DFT results

* rhombohedral Bi: PBE second-order elastic constant C<sub>33</sub> 28.5 GPa, second-order elastic constant C<sub>44</sub> 9.8 GPa, second-order elastic constant C<sub>66</sub> 22.2 GPa [lab value: C33 = 38.1 GPa (301 K), C44 = 11.23 GPa (single crystal, 298 K, adiabatic), C66 = 17.65 GPa (trigonal, single crystal)]